First-principles data

monoclinic HfO2, (C_O–Zr_Hf) defect complex, charge +1, spin 1/2, on the O site with 3 Hf at a mean 2.08 Å, about C1 symmetry, nucleus: Hf with 7 O at 2.05 to 2.24 Å, 2.99 Å from the atom with the most spin
functional: r2SCAN on HSE06 geometries
remark: the isotropic part lacks core polarization
¹⁷⁷Hf isotropic hyperfine parameter a_iso: 7.12 MHz
¹⁷⁷Hf anisotropic hyperfine parameter b (A∥ = a + 2b): 0.96 MHz